DFT results

Within DFT (PBEsol), CaCu2As2 (No. 164) is found to have a bulk resistivity at room temperature of 25 uOhm cm.
LaZnGa3 (I4mm) was studied in DFT (PBEsol), where its bulk resistivity at room temperature equals 21 uOhm cm.
In the lab, TiSi (Pnma) shows a resistivity of 63 μΩ cm (298 K). Within DFT (PBEsol), FeB-type titanium monosilicide (No. 62) is found to have a bulk resistivity at room temperature of 20 uOhm cm.
MgScPdNi (No. 216) was studied in r2SCAN meta-GGA, where its bulk resistivity at room temperature equals 10 uOhm cm.
Within DFT (PBEsol), LaTiAu2Ga (No. 119) is found to have a bulk resistivity at room temperature of 85 uOhm cm.
Nb2CSi (No. 44) was studied in DFT (PBEsol) (remark: doubtful: the cells may differ in a second way, such as a distortion that only some of them made, so their differences needn't come from the stated change), where its bulk resistivity at room temperature equals 86 uOhm cm.
HfTiGeSi3 (No. 5) was studied in DFT (PBEsol), where its bulk resistivity at room temperature equals 13 uOhm cm.
PdNiGe2 (No. 26) (at the lattice parameters of CoNiGe2) was studied in r2SCAN meta-GGA, where its bulk resistivity at room temperature equals 11 uOhm cm.
Within r2SCAN meta-GGA, HfPtPdZn (No. 119) is found to have a bulk resistivity at room temperature of 40 uOhm cm.
Within r2SCAN meta-GGA, LaAlSi2 (No. 164) is found to have a bulk resistivity at room temperature of 29 uOhm cm.
Within DFT (PBEsol), MgScAuCu (F-43m) (on the lattice of MgScIrCu) is found to have a bulk resistivity at room temperature of 13 uOhm cm.
Within DFT (PBEsol), CaLuS2 (No. 166) is found to have a bulk resistivity at room temperature of 18 uOhm cm.
Within DFT (PBEsol), WNbSi2 (No. 99) is found to have a bulk resistivity at room temperature of 28 uOhm cm.
Within DFT (PBEsol), RhPd3 (No. 139) (at the lattice parameters of RhCu3) is found to have a bulk resistivity at room temperature of 7 uOhm cm.
Within r2SCAN meta-GGA, ZrZnGa (No. 216) (at the lattice parameters of ZrCuGa) is found to have a bulk resistivity at room temperature of 72 uOhm cm.
ScTaB2 (No. 38) was studied in r2SCAN meta-GGA, where its bulk resistivity at room temperature equals 23 uOhm cm.